Computed values

S on C's site with added H near the interface of SiO2 on 4H-SiC(11-20) (2.2 Å into the 4H-SiC from interface 1) was studied in TASK (remark: one site in one model; a metastable level in HSE06; the same calculation in HSE06 missed its lab check), where its Fermi level above the 4H-SiC VBM at which charge states +1 and 0 have equal formation energy equals 2.95 eV and its Fermi level above the 4H-SiC VBM at which charge states 0 and -1 have equal formation energy equals 2.29 eV.